{"compound": "O vacancy near the interface of HfO2/SiO2 on the (001) surface of Si", "system": "0.2 Å into the Si from interface 4, the lower (001) face of Si against SiO2, at a site bonded to 2 Si", "method": "DFT-HSE06", "remark": "one site in one model", "net spin moment (charge state -1) [μB]": 1, "shortest distance across the vacancy, Si-Si (charge state -1) [Å]": 5.34, "largest Hirshfeld spin of one atom, on Si (charge state -1) [μB]": 0.53}
{"compound": "gas-phase reaction AlF3 + H2S → AlF2(SH) + HF", "method": "ωB97M-V//PBE0-D3(BJ)", "remark": "not checked against measurements", "reaction enthalpy at 298 K [kJ/mol]": 63.5, "Gibbs energy of reaction at 298 K and 1 bar [kJ/mol]": 62, "Gibbs energy of reaction at 500 K and 1 bar [kJ/mol]": 60, "Gibbs energy of reaction at 700 K and 1 bar [kJ/mol]": 58}
{"compound": "gaseous tris(tert-butoxo)bismuth (Bi(OtBu)3)", "system": "O atom (bonded to C and Bi; one of 3 alike), single molecule in vacuum", "method": "r²SCAN ΔSCF on r²SCAN+rVV10 geometries", "remark": "its lab check passed, but lacked some of these elements", "core-level O 1s binding energy (from the vacuum level, calibrated to one measured line) [eV]": 535.96, "core-level O 1s binding-energy shift (relative to O bonded to 2 H in gaseous H2O) [eV]": -3.94, "initial-state part of the O 1s shift (relative to O bonded to 2 H in gaseous H2O) [eV]": -0.90, "final-state (screening) part of the O 1s shift (relative to O bonded to 2 H in gaseous H2O) [eV]": -3.04}
{"compound": "Si3Ge:B (P-4m2, [B] = 7.5×10²⁰ cm⁻³, 2.08% of Si sites)", "system": "ordered alloy, periodic array of neutral dopants, site beside 4 Si, at the undoped r2SCAN lattice, a competing form, moved to the site beside 2 Si and 2 Ge, site symmetry mm2", "method": "DFT-r2SCAN", "remark": "not checked against measurements", "energy relative to the preferred form with site symmetry -42m [eV]": 0.120, "mean nearest-neighbor distance of B [Å]": 2.120, "shortest nearest-neighbor distance of B [Å]": 2.089, "longest nearest-neighbor distance of B [Å]": 2.151, "displacement of B from the lattice site [Å]": 0.02}
{"compound": "the reaction SiH3I* → SiH3* + I* on Si-terminated TiSi(210) (axes b < c < a)", "method": "optB88-vdW//rev-vdW-DF2", "remark": "not checked against measurements", "reaction energy (each species adsorbed separately) [eV]": -0.11}
{"compound": "reaction WCp2* → W(cyclo[CCHCHCHCH])(Cp)* + H* on W(110)", "method": "harmonic transition-state theory on r²SCAN+rVV10//rev-vdW-DF2", "remark": "the same calculation in rev-vdW-DF2 missed its lab check on barriers", "log10 of the forward rate constant in s⁻¹ (200 °C)": 10.6, "log10 of the forward rate constant in s⁻¹ (300 °C)": 11.0, "log10 of the forward rate constant in s⁻¹ (400 °C)": 11.3, "log10 of the backward rate constant in s⁻¹ (300 °C, per site at unit coverages)": 3.3}
{"compound": "tetragonal BaMg2Ge2", "space_group": "I4/mmm", "system": "geometry optimized at the r²SCAN level", "method": "DFT-PBEsol", "ballistic conductance per area (across the (001) plane) [×10¹⁵ S/m²]": 0.211, "ballistic conductance per area (across the (100) plane) [×10¹⁵ S/m²]": 0.172, "ballistic conductance per area (across the (110) plane) [×10¹⁵ S/m²]": 0.182, "ballistic conductance per area (across the (101) plane) [×10¹⁵ S/m²]": 0.182, "ballistic conductance per area (across the (111) plane) [×10¹⁵ S/m²]": 0.186}
{"compound": "InGaZnO4 (R3m) containing 1.4×10²¹ cm⁻³ of Sn_Zn defects (11.1% of Zn sites)", "system": "neutral impurities arranged periodically in a crystal with distinct Ga and Zn layers, at the pure host's r2SCAN lattice constants", "method": "DFT-r2SCAN", "remark": "not checked against measurements", "mean linear lattice strain if the cell were freed [%]": 0.589, "lattice strain along c if the cell were freed [%]": 1.099, "lattice strain perpendicular to c if the cell were freed [%]": 0.335, "linear lattice strain per dopant density [Å³]": 4.32, "theoretical change in the band gap from the dopants' lattice strain alone [eV]": -0.081}
{"compound": "O vacancy with added N near the amorphous HfO2/amorphous In2O3 interface", "system": "in the amorphous HfO2, 5.4 Å away from interface 1", "method": "HISS", "remark": "one site in one model; a metastable level in HSE06; includes a wider rearrangement of the stack; the same calculation in HSE06 missed its lab check", "transition level above valence band of amorphous In2O3 (+3/+2) [eV]": 1.95, "transition level above valence band of amorphous In2O3 (+2/+1) [eV]": 2.11}
{"compound": "neutral Mg atom interacting with a neutral La atom in vacuum", "system": "classical trajectories on the repulsive branch of the lowest potential curve found, at the stated c.m. energy", "method": "scalar-relativistic CCSD(T)", "remark": "not checked against measurements; less sure, as one determinant describes the pair poorly", "momentum-transfer cross section (at 100 eV) [Å²]": 4.37, "momentum-transfer cross section (at 300 eV) [Å²]": 2.37, "momentum-transfer cross section (at 1000 eV) [Å²]": 1.18, "momentum-transfer cross section (at 3000 eV) [Å²]": 0.557}
{"compound": "the gas-phase dissociative ionization e⁻ + BrF2 → BrF⁺ + F + 2 e⁻", "method": "ωB97M-V//ωB97X-D3(BJ)", "remark": "not checked against measurements", "thermochemical threshold energy at 0 K [eV]": 12.85}
{"compound": "gas-phase ion-pair formation e⁻ + GaCpCl2 → GaCl2⁻ + Cp⁺ + e⁻", "method": "PBE0-D3(BJ)//ωB97X-D3(BJ)", "remark": "not checked against measurements", "thermochemical threshold energy at 0 K [eV]": 7.84}
{"compound": "bare Cu(111)", "system": "reaction HfI4 → HfI3* + I* at a full inhibitor layer of butanethiol (bound by BuSH → C4H9S* + ½ H2; 6.1 per nm²), 1.48 nm² cell, gas at 10 Pa", "method": "transition-state theory on optB88-vdW//r²SCAN+rVV10", "remark": "not checked against measurements; a higher saddle may lie on the way; an inhibitor lifts off the surface, over an unknown barrier; an unconfirmed saddle; includes a rearrangement of the surface; the inhibitors move aside, over an unknown barrier; with estimated vibrations", "Arrhenius activation energy of the reaction from the adsorbed state (250 °C) [eV]": 1.96, "log10 of the rate constant of the reaction from the adsorbed state in s⁻¹ (250 °C)": -6.1, "log10 of the reaction probability per collision (250 °C)": -19.5}
{"compound": "MoOF* → MoF* + O* on Mo(110) already carrying 7.1 × 10¹⁴ N adatoms/cm²", "system": "simulation cell of 1.12 nm² in the surface plane", "method": "harmonic transition-state theory on rev-vdW-DF2", "remark": "this method missed its lab check on clean surfaces' barriers; the layer rearranges into a higher form than its reference, and a lower one may exist; the barrier may be too high, as the path starts above the reactants' lowest state; the saddle has no imaginary mode on a rigid slab", "log10 of the forward rate constant in s⁻¹ (200 °C)": 8.5, "log10 of the forward rate constant in s⁻¹ (300 °C)": 9.2, "log10 of the forward rate constant in s⁻¹ (400 °C)": 9.6, "log10 of the backward rate constant in s⁻¹ (300 °C, per site at unit coverages)": 4.1}
{"compound": "amorphous InGaZnO4 of low density (5.24 g/cm³)", "system": "Ga atom (bonded to 5 O at 1.84 to 2.29 Å), defect-free, quenched sample 3", "method": "r²SCAN with semicore states", "remark": "such values missed their lab check; a learned potential made the glass", "quadrupole coupling C_Q of ⁷¹Ga [MHz]": -9.1}
{"compound": "amorphous HfO2 capacitor with TiN(001) electrodes and 5.2 excess O atoms per nm²", "system": "Hf atom (bonded to 6 O at 1.96 to 2.20 Å and 1 N at 2.57 Å; 2.1 Å from the defect's centre; 2.5 Å into the amorphous HfO2 from the electrode's outer plane) at an O vacancy (2.1 Å into the amorphous HfO2 from the electrode's outer plane) in a stack", "method": "LAK ΔSCF on r²SCAN geometries", "remark": "atoms' shifts narrowly missed their lab check; one small model of the interface; the stack has a lower, rebuilt form; includes a wider rearrangement of the stack; atoms move off their sites; the oxide's binding energies are probably too high", "difference of the Hf 4f binding energy from that of gaseous HfF4 (the solid's counted from the Fermi level, and the gas's from the vacuum level) [eV]": -8.73}
{"compound": "zinc-blende InP", "space_group": "F-43m", "system": "Cr on In's site", "method": "DFT-HSE06", "distance from the Cr atom to its nearest neighbour, P (charge +1) [Å]": 2.36, "displacement of the Cr atom from the lattice site (charge +1) [Å]": 0.07, "distance from the Cr atom to its nearest neighbour, P (charge 0) [Å]": 2.40, "displacement of the Cr atom from the lattice site (charge 0) [Å]": 0.05, "distance from the Cr atom to its nearest neighbour, P (charge -1) [Å]": 2.42, "displacement of the Cr atom from the lattice site (charge -1) [Å]": 0.03}
{"compound": "MgO", "system": "P atom occupying an O lattice site, total magnetization (μB): 1 for q = +2, 2 for q = +1", "method": "DFT-r2SCAN", "remark": "one charge is never the lowest (negative U); a lower electronic state was found; such values missed their lab check", "relaxation energy (charge +2, from the geometry of charge +1) [eV]": 1.19, "relaxation energy (charge +1, from the geometry of charge +2) [eV]": 3.33}
{"compound": "gas-phase dissociative electron attachment e⁻ + SiH3(OEt) → SiH2(OEt) + H⁻", "method": "B2GP-PLYP-D3(BJ)//ωB97X-D3(BJ)", "remark": "not checked against measurements", "thermochemical threshold energy at 0 K [eV]": 3.33}
{"compound": "tetragonal MoSi2", "space_group": "I4/mmm", "system": "slip along [100] on the (001) plane, d = 1.33 Å between the atomic planes on either side of the cut", "method": "RPBE on r²SCAN geometries", "remark": "not checked against measurements", "unstable stacking fault energy (relaxed only along the normal) [mJ/m²]": 2852}
{"compound": "Si", "system": "defect pair of substitutional Te and an O interstitial defect, charge 0, atom: O with 2 Si at 1.60 to 1.63 Å, part of the defect", "method": "HSE06 ΔSCF on r²SCAN geometries", "remark": "such values missed their lab check; one k-point can split like atoms by about 0.3 eV", "core-level O 1s binding-energy shift (relative to interstitial O at charge 0) [eV]": 0.42}
{"compound": "exchange reaction SiCl4(g) + AlH(CH3)2(g) → SiHCl3(g) + Al(CH3)2Cl(g)", "method": "ωB97X-D3(BJ)", "transition-state entropy at 298 K and 1 bar (relative to the separated reactants, singlet path, step 1 of 2) [J/(mol K)]": -166.1, "zero-point contribution to the transition-state enthalpy (relative to the separated reactants, singlet path, step 1 of 2) [kJ/mol]": 6.4}
{"compound": "tetragonal Pt5CdP", "space_group": "P4/mmm", "method": "DFT-r2SCAN", "lattice constant a [Å]": 3.935, "lattice constant c [Å]": 7.100}
{"compound": "dissociation of adsorbed Rh(CH2CHCH2) into adsorbed Rh and adsorbed CH2CHCH2 on the Rh(111) surface at an initial oxygen coverage of 11.9 atoms/nm²", "system": "simulation cell of 1.01 nm² in the surface plane", "method": "optB88-vdW//rev-vdW-DF2", "remark": "the same calculation in rev-vdW-DF2 missed its lab check on clean surfaces' barriers; the barrier may be too high, as the path starts above the reactants' lowest state; the layer rearranges into a higher form than its reference, and a lower one may exist", "energy of the transition state less that on the clean surface, both relative to the gas [eV]": 1.94}